Calculated properties

LaCl3 (bulk) (space group P63/m), etch reaction LaCl3(s) + 3 HCOOH(g) → La(HCOO)3(g) + 3 HCl(g) by HSE06-D3(BJ)//r2SCAN+rVV10 (remark: only r2SCAN+rVV10 has a lab check's verdict) → overall reaction energy per removed atom 3.43 eV
sixfold-coordinated site on GaF3(01-12), reaction Ga* + 3 F* + 3 HBr(g) → Ga vacancy + GaBr3(g) + 3 HF(g) at a top Ga atom (originally bonded to 6 F), 2.01 nm² supercell by r2SCAN+rVV10 (remark: this method missed its lab check on which materials etch) → overall reaction energy per removed atom 3.10 eV
CaF2 (111), reaction Ca* + 2 F* + HNMe2(g) → Ca vacancy + CaF(NMe2)(g) + HF(g) at a top Ca atom (originally bonded to 7 F), 1.52 nm² supercell by RPBE//r2SCAN+rVV10 (remark: r2SCAN+rVV10 missed its lab check on which materials etch) → overall reaction energy per removed atom 6.41 eV
CuCl (bulk) (space group F-43m), etch reaction CuCl(s) + iPrOH(g) → Cu(OiPr)(g) + HCl(g) by rev-vdW-DF2//r2SCAN+rVV10 (remark: only r2SCAN+rVV10 has a lab check's verdict) → overall reaction energy per removed atom 3.36 eV
HfF4 (-111), reaction Hf* + 4 F* + 4 HCl(g) → Hf vacancy + HfCl4(g) + 4 HF(g) at a top Hf atom (originally bonded to 6 F), 1.78 nm² supercell by ωB97M-V//r2SCAN+rVV10 (remark: r2SCAN+rVV10 missed its lab check on which materials etch) → overall reaction energy per removed atom 3.70 eV
NiF2 (110), reaction Ni* + 2 F* + 2 HI(g) → Ni vacancy + NiI2(g) + 2 HF(g) at a top Ni atom (originally bonded to 5 F), 1.20 nm² supercell by ωB97M-V//r2SCAN+rVV10 (remark: r2SCAN+rVV10 missed its lab check on which materials etch) → overall reaction energy per removed atom 4.17 eV
fluorinated α-Al2O3(0001) with 10.2 F/nm², reaction Al* + 3 F* + 3 CH3COOH(g) → Al vacancy + Al(CH3COO)3(g) + 3 HF(g) at a top Al atom (originally bonded to 3 F and 3 O), on a reconstructed surface, cell area 1.37 nm² by HSE06-D3(BJ)//r2SCAN+rVV10 (remark: r2SCAN+rVV10 missed its lab check on which materials etch; the surface has many rebuilt forms, and lower ones may exist) → overall reaction energy per removed atom 4.15 eV
W bulk (space group Im-3m), etch reaction W(s) + 6 CO(g) → W(CO)6(g) by r2SCAN+rVV10 (remark: not checked against measurements) → overall reaction energy per removed atom -5.09 eV
ZnF2(110) with an extra ZnF2 formula unit, reaction Zn* + 2 F* + HBr(g) → ZnFBr(g) + HF(g) at the added Zn atom (originally bonded to 5 F), 1.65 nm² supercell by r2SCAN+rVV10 (remark: this method missed its lab check on which materials etch) → overall reaction energy per removed atom 1.72 eV
fluorinated (-111) surface of monoclinic ZrO2 with 18.0 F atoms per nm², reaction Zr* + 4 F* + iPrOH(g) → Zr vacancy + ZrF3(OiPr)(g) + HF(g) at a top Zr atom (originally bonded to 6 F; already out on the surface, 6.4 Å from its lattice site), on a reconstructed surface, cell area 1.33 nm² by rev-vdW-DF2//r2SCAN+rVV10 (remark: r2SCAN+rVV10 missed its lab check on which materials etch; the surface has many rebuilt forms, and lower ones may exist; the surface is metastable, as it has a lower form) → overall reaction energy per removed atom 2.33 eV
α-AlF3(11-20), reaction Al* + 3 F* + SiI4(g) → Al vacancy + AlF2I(g) + SiFI3(g) at a top Al atom (originally bonded to 5 F), 1.39 nm² supercell by RPBE//r2SCAN+rVV10 (remark: r2SCAN+rVV10 missed its lab check on which materials etch) → overall reaction energy per removed atom 2.03 eV
clean (010) facet of β-Ga2O3, reaction Ga* + 3 HCl(g) + CH3CN(g) → Ga vacancy holding 3 H + GaCl3(CH3CN)(g) at a top Ga atom (originally bonded to 3 O), 1.37 nm² supercell by ωB97M-V//r2SCAN+rVV10 (remark: not checked against measurements; the surface is metastable, as it has a lower form) → overall reaction energy per removed atom -4.81 eV